First-principles data

- bare Ir(111), ordered monolayer of the carboxylic acid C7H6O2 (R-COOH → RCOO* + ½ H2, R = phenyl): r2SCAN+rVV10 on rev-vdW-DF2 geometries (remark: this kind of calculation missed its lab check) surface coverage that minimizes the energy per molecule (out of 3.93, 4.49 and 5.24) 3.93 molecules/nm²
- Ru(0001) surface with a (2×2) overlayer of O in hcp hollows at 0.25 ML coverage, band of the torsion of CH3 bonded to N (mixed with the symmetric Ru-N stretch of N bonded to two C and two Ru; motion of the slab's own bonds; one mode per cell) at the reacting site after the step SiMe3(NMe2) → SiMe3* + NMe2*, cell area 1.0 nm²: DFT-PBEsol (remark: not checked against measurements; the product may have lower forms) out-of-plane IR intensity per cell 0.6 km/mol